Computed values

Calculations on TiZrGe [Cmcm] (+1.2% biaxial strain in the (001) plane) with DFT-PBEsol yield a density of states at the Fermi level of 1.210 states/eV per atom, an energy relative to the unstrained cell of 3.972 meV/atom and a mean in-plane stress, positive in tension of 3.045 GPa. With AM05, we obtain for Fe$_{4}$Se$_{3}$Te [Pmm2, no. 25] (biaxially strained by +2% in the (001) plane) a density of states at the Fermi level of 1.119 states/eV per atom, a spin polarisation near the Fermi level of -40.20 % and a largest spin moment on one atom of 2.131 μB. With optB88-vdW, we obtain for monoclinic NbTe$_{2}$ [C2/m, no. 12] a density of states at the Fermi level of 0.413 states/eV per atom. With optB88-vdW, we obtain for MoN [P6$_{3}$/mmc, no. 194] a density of states at the Fermi level of 0.367 states/eV per atom. Calculations on TiMo$_{3}$N$_{4}$ [P-6m2, no. 187] with DFT-PBE yield a density of states at the Fermi level of 0.460 states/eV per atom. With LAK, we obtain for Pd$_{2}$BiAs [P-6m2, no. 187] (at the lattice parameters of Pd$_{2}$BiSb) a density of states at the Fermi level of 0.515 states/eV per atom and a mean Fermi velocity of 7.418 10⁵ m/s. With DFT (LDA), we obtain for CuGaTi$_{2}$S$_{6}$ [P4/mmm, no. 123] (remark: doubtful) a density of states at the Fermi level of 0.433 states/eV per atom. Calculations on Sn2CGe [P-4m2] (at 1.5 GPa) with PW91+SOC yield a density of states at the Fermi level of 0.112 states/eV per atom. With DFT (LDA), we obtain for ScAg$_{4}$ [I4/m, no. 87] (at the lattice parameters of ScCd$_{4}$) a density of states at the Fermi level of 0.468 states/eV per atom. With DFT-PBEsol, we obtain for ZrMoP [P-62m] (+0.8% biaxial strain in the (0001) plane) a density of states at the Fermi level of 0.431 states/eV per atom, an energy relative to the unstrained cell of 2.400 meV/atom and a mean in-plane stress, positive in tension of 3.227 GPa. Calculations on SnPtTe$_{4}$ [C2/m, no. 12] with DFT-PBE yield a density of states at the Fermi level of 0.423 states/eV per atom. Calculations on HfZrN [Cmmm, no. 65] (4 GPa) with DFT (LDA) yield a density of states at the Fermi level of 0.483 states/eV per atom. With PBE+D3(BJ), we obtain for GaAs [P6$_{3}$/mmc, no. 194] (8 GPa) a density of states at the Fermi level of 0.371 states/eV per atom. Calculations on rock-salt HfN [Fm-3m, no. 225] with PW91 yield a density of states at the Fermi level of 0.310 states/eV per atom and a mean Fermi velocity of 10.83 10⁵ m/s. Calculations on IrPd$_{3}$ [P-6m2, no. 187] (at the lattice parameters of IrRh$_{3}$) with DFT-PBE yield a density of states at the Fermi level of 1.639 states/eV per atom. Calculations on Pb$_{2}$ZrTaO$_{6}$ [Fm-3m, no. 225] (at the lattice parameters of Pb$_{2}$TaTiO$_{6}$) with DFT (LDA) yield a density of states at the Fermi level of 0.380 states/eV per atom. Calculations on PtRu$_{2}$GaAl$_{2}$ [Cmmm, no. 65] (7.5 GPa) with DFT-PBE yield a density of states at the Fermi level of 0.212 states/eV per atom. Calculations on Ni$_{2}$PAs [C2/m, no. 12] (4 GPa) with DFT-PBE yield a density of states at the Fermi level of 0.425 states/eV per atom. Calculations on Pb$_{2}$SnNbO$_{6}$ [P4/mmm, no. 123] (9 GPa) with revPBE yield a density of states at the Fermi level of 0.395 states/eV per atom. With PBE+D3, we obtain for Ag$_{5}$As [R32, no. 155] (biaxially strained by +0.8% in the (0001) plane) a density of states at the Fermi level of 0.212 states/eV per atom. Calculations on Zr$_{2}$CN [P4/mmm, no. 123] (+2.25% axial strain along [100] at fixed cross-section) with DFT-PBEsol yield a density of states at the Fermi level of 0.246 states/eV per atom, a mean Fermi velocity of 7.887 10⁵ m/s, an energy relative to the unstrained cell of 8.935 meV/atom and a uniaxial stress, positive in tension of 10.17 GPa. Calculations on Sr2ZrRuO6 [P4/mmm] (started as P4mm) with DFT-PBE yield a density of states at the Fermi level of 0.264 states/eV per atom, a spin polarisation near the Fermi level of -80.79 %, a largest spin moment on one atom of 1.097 μB and an energy relative to the P4/mmm structure of 0.00 meV/atom. Calculations on TiP [P6$_{3}$/mmc, no. 194] with DFT-PBEsol yield a density of states at the Fermi level of 0.954 states/eV per atom, a spin polarisation near the Fermi level of 8.55 % and a largest spin moment on one atom of 0.152 μB. Calculations on CrFeZnTl [P4mm] with PBE+rVV10L (remark: not the ground state) yield a density of states at the Fermi level of 0.555 states/eV per atom, a mean Fermi velocity of 2.598 10⁵ m/s, a spin polarisation near the Fermi level of 12.64 % and a largest spin moment on one atom of 3.105 μB. With PBE+D3(BJ), we obtain for HfReS2Se2 [P3m1] a density of states at the Fermi level of 0.595 states/eV per atom. With DFT-PBE, we obtain for Al$_{3}$Sn [I4/mmm, no. 139] a density of states at the Fermi level of 0.412 states/eV per atom and a mean Fermi velocity of 13.02 10⁵ m/s. With DFT-PBE, we obtain for PtNiGe$_{2}$ [Pmn2$_{1}$, no. 31] (+3% uniaxial deformation along [001]) a density of states at the Fermi level of 0.379 states/eV per atom, an energy relative to the unstrained cell of 4.424 meV/atom and a uniaxial stress, positive in tension of 3.055 GPa. With PBE+D3(BJ), we obtain for Cu$_{7}$Zn [P2/m, no. 10] (+1.6% biaxial strain in (001), no Poisson relaxation) a density of states at the Fermi level of 0.294 states/eV per atom. Calculations on InBi [Pmmn, no. 59] with DFT (LDA) yield a density of states at the Fermi level of 0.469 states/eV per atom. Calculations on WC-type TaN (biaxially strained by +2.4% in the (0001) plane) with WC+SOC yield a density of states at the Fermi level of 0.023 states/eV per atom. Calculations on PtCoGeSi [Pmn2$_{1}$, no. 31] with DFT-PBEsol yield a density of states at the Fermi level of 0.185 states/eV per atom. With DFT-PBE, we obtain for SnGe [C2/m] a density of states at the Fermi level of 0.506 states/eV per atom, a shear modulus (Hill average) of 22.11 GPa and a Young's modulus (Hill average) of 58.56 GPa.